According to DFT (r2SCAN), lead tin sulfide (PbSnS₂) (No. 26) has an electronic permittivity of 10.93, a lowest optical vibration at Γ of 28 cm⁻¹ and a highest vibration at Γ, with the longitudinal shift of 294 cm⁻¹.

At the DFT (r2SCAN) level, sodium protactinium telluride (Na₃PaTe₄) (No. 217) shows an electronic permittivity of 11.35.